We ran DFT (r2SCAN) on S substituting for Se (site 4 of 6) in Cu3GaAl2Se6 [C2] (1 in 12) and found that its ΔE_sub is -0.35 eV.